First-principles data

DFT-LDA gives a bilayer of WSiGeN4 (N-Si-N-W-N-Ge-N from the bottom) on WSiGeN4 (N-Ge-N-W-N-Si-N from the bottom) sliding from AbBcBbA BcCaCcB to AbBcBbA CaAbAaC stacking (stacking sequence read from the bottom up, capital letters denote anions) (remark: the same calculation in r2SCAN+rVV10 missed its lab check) a shear domain wall width (Frenkel-Kontorova model) of 7.21 nm.

optB86b-vdW gives a parallel bilayer of GaSe sliding from AbbA BccB to AbbA CaaC stacking (under a vertical pressure of 2 GPa, sites lettered from the bottom, anions in capitals) (remark: the same calculation in r2SCAN+rVV10 missed its lab check; sensitive to the choice of valence shells) a shear domain wall width (Frenkel-Kontorova model) of 2.83 nm.

DFT-LDA gives untwisted (0°) bilayer GaS under in-plane interlayer translation from AbbA BccB to AbbA CaaC (ε_xx = ε_yy = -4%, atomic planes listed from the bottom, A/B/C for anions and a/b/c for cations) (remark: the same calculation in r2SCAN+rVV10 missed its lab check) a shear domain wall width (Frenkel-Kontorova model) of 4.98 nm.

optB86b-vdW predicts that a bilayer of H-WSeTe (Te-W-Se from the bottom) on H-WSeTe (Se-W-Te from the bottom) sliding from AbA BcB to AbA CaC stacking (stacking sequence read from the bottom up, capital letters denote anions) (remark: the same calculation in r2SCAN+rVV10 missed its lab check; sensitive to the choice of valence shells) has a shear domain wall width (Frenkel-Kontorova model) of 4.08 nm.

rev-vdW-DF2 gives the bilayer of MoSSe (S-Mo-Se from the bottom) over MoSSe (Se-Mo-S from the bottom) along the sliding path from AbA BcB to AbA CaC (layers pressed together at 4 GPa, registry given from bottom to top, anions as capital letters) (remark: the same calculation in r2SCAN+rVV10 missed its lab check; sensitive to the choice of valence shells) a shear domain wall width (Frenkel-Kontorova model) of 2.40 nm.